Simulation summary

formula, case, theory, theoretical widest band gap in the vicinity of the Fermi level [eV], theoretical energy gap between occupied and unoccupied states [eV], lab value
rock-salt lithium iodide, "Br(I) defect, 1 of 16 replaced", HSE06@PBE, 5.105, 5.105, "undoped LiI (NaCl structure, Fm-3m): band gap = 6.1 eV"